Simulation summary

TaNbB (space group Cmcm, #63), spin-orbit: if heavy; derived from Eliashberg theory (on r²SCAN's linear response, with PBEsol's spin-orbit correction); thermodynamic critical field at 0 K 5 mT
Sc4AsTe3 (space group Cmmm, #65); derived from Eliashberg theory (on r²SCAN's linear response, with PBEsol's spin-orbit correction); thermodynamic critical field at 0 K 0 mT
Zr4AsTe5 (space group C2/m, #12); derived from Eliashberg theory (on r²SCAN's linear response, with PBEsol's spin-orbit correction); thermodynamic critical field at 0 K 6 mT
Y2Bi2O (space group C2/m, #12); Eliashberg theory (on r²SCAN's linear response, with PBEsol's spin-orbit correction); thermodynamic critical field at 0 K 0 mT